Computed values

Calculations on the V_{Ir}^0 defect in Ge4Ir (space group C2/c, monoclinic) (30-site supercell, μ_Ir at the Ir-rich limit) with optB86b-vdW (remark: doubtful: it includes the strain energy of another functional's geometry) yield a ΔEf of 2.84 eV.

Calculations on the V_{Ca}^0 defect in CaYZn4 (space group Immm, orthorhombic) (24-atom simulation cell, with respect to the elemental phases) with MACE-MPA-0 (machine-learned potential) yield a ΔEf of 2.15 eV.

Calculations on the V_{Se}^0 defect in Cu2Se2SiTe2Zn (space group Fmm2, orthorhombic) (32-atom simulation cell, with respect to the elemental phases) with LDA (remark: doubtful: it includes the strain energy of another functional's geometry) yield a ΔEf of 3.17 eV.

Calculations on a neutral O interstitial in VNbMo2O10 (space group P4mm) (28-atom cell, from the pure elements) with HSE06 (remark: doubtful: it includes the strain energy of another functional's geometry) yield a ΔEf of -0.65 eV.

Calculations on the O_{i}^0 defect in C4N3OTi8 (space group R-3m, rhombohedral) (32-atom simulation cell, with respect to the elemental phases) with PBEsol yield a ΔEf of 1.81 eV.

Calculations on the V_{La}^0 defect (next to 3 P and 3 S) in La8P4S3 (space group C2/m, monoclinic) (30-atom simulation cell, with respect to the elemental phases) with PBEsol yield a ΔEf of 4.51 eV.

Calculations on the V_{Cr}^0 defect in Cr3Mo4 (space group P6/mmm, hexagonal) (28-site supercell, μ_Cr at the Cr-rich limit) with PBEsol yield a ΔEf of 2.74 eV.

Calculations on the V_{P}^0 defect in As3In6P2Sb (space group P2/m, monoclinic) (24-atom simulation cell, with respect to the elemental phases) with r²SCAN-L (remark: doubtful: it includes the strain energy of another functional's geometry) yield a ΔEf of 0.03 eV.

With vdW-DF2, we obtain for a neutral Mn-on-Ti antisite (next to 12 Mn and 4 Ti) in TiMn3 (space group P3m1) (36-atom cell, Mn-rich) (remark: doubtful: it includes the strain energy of another functional's geometry) a ΔEf of 0.04 eV.

With rVV10, we obtain for the V_{Se}^0 defect (next to 3 Mo) in Mo3NbS4Se4 (space group P-6m2, hexagonal) (36-atom simulation cell, with respect to the elemental phases) a ΔEf of 2.73 eV.

Calculations on a neutral Mn-on-Ni antisite (site 3 of 3) in Mn3FePt2Ni6 (space group Pmm2) (24-atom cell, from the pure elements) with r²SCAN (remark: doubtful) yield a ΔEf of 0.34 eV.

With PBEsol, we obtain for the Vac_{Ge}^0 defect (next to 4 Ta, 4 V and 1 Zr) in Ge2TaV2Zr (space group P4mm, tetragonal) (24-atom simulation cell, with respect to the elemental phases) a ΔEf of 4.03 eV.

Calculations on the V_{Y}^0 defect (site 3 of 4) in Ga3Y5 (space group C2/m, monoclinic) (32-site supercell, μ_Y at the Y-rich limit) with LDA (remark: doubtful: it includes the strain energy of another functional's geometry) yield a ΔEf of 2.94 eV.

With SevenNet-l3i5 (machine-learned potential), we obtain for the V_{Mg}^0 defect (9-fold site) in Ga2Mg4N (space group I41/amd, tetragonal) (28-atom simulation cell, with respect to the elemental phases) a ΔEf of 0.94 eV.

With r²SCAN, we obtain for the Cu_{As}^0 defect in AsCuGeSe (space group R3m, rhombohedral) (28-atom simulation cell, with respect to the elemental phases) a ΔEf of 1.09 eV.

With r²SCAN, we obtain for the V_{Mo}^0 defect in MoNb3 (space group Fm-3m, cubic) (32-site supercell, μ_Mo at the Mo-rich limit) a ΔEf of 3.49 eV.

Calculations on the V_{P}^0 defect (next to 6 Co and 3 Sc) in CoPSc (space group P31m, trigonal) (27-atom simulation cell, with respect to the elemental phases) with SevenNet-l3i5 (machine-learned potential) yield a ΔEf of 3.21 eV.

With HSE06, we obtain for the V_{Al}^0 defect in AlAu2GaY (space group P4/nmm, tetragonal) (30-atom simulation cell, with respect to the elemental phases) (remark: doubtful: it includes the strain energy of another functional's geometry) a ΔEf of 2.18 eV.

Calculations on a neutral Ga interstitial in GaBP2 (space group Pm) (24-atom cell, from the pure elements) with r²SCAN yield a ΔEf of 4.78 eV.

Calculations on the Hf_{Zr}^0 defect (15-fold site) in Ga3Hf3Sb3Zr7 (space group P-62m, hexagonal) (32-atom simulation cell, with respect to the elemental phases) with PBEsol yield a ΔEf of 0.28 eV.

With LDA, we obtain for a neutral S vacancy (3-fold site) in Tl2Cu2ZrS4 (space group C2/m) (27-atom cell, from the pure elements) (remark: doubtful: it includes the strain energy of another functional's geometry) a ΔEf of 3.37 eV.

Calculations on the V_{Sn}^0 defect (next to 6 Au) in AuCuSn2 (space group P-3m1, trigonal) (36-atom simulation cell, with respect to the elemental phases) with PBEsol (remark: doubtful) yield a ΔEf of 1.40 eV.

With HSE06, we obtain for a neutral O interstitial in Rh5GaS8 (space group I-4m2) (28-atom cell, from the pure elements) (remark: doubtful: it includes the strain energy of another functional's geometry) a ΔEf of -1.20 eV.

With LDA, we obtain for the V_{O}^0 defect in BaH4O4P2 (space group P2/c, monoclinic) (44-atom simulation cell, with respect to the elemental phases) (remark: doubtful: it includes the strain energy of another functional's geometry) a ΔEf of 4.55 eV.